Simulation summary

| compound | space group | method | result |
|---|---|---|---|
| WHfSTe3 | P3m1 | optB88-vdW | volume 26.9 Å3/atom |
| HfTaNb5N7 | Cm | GGA-PBEsol | formation energy per atom -1.32 eV/atom |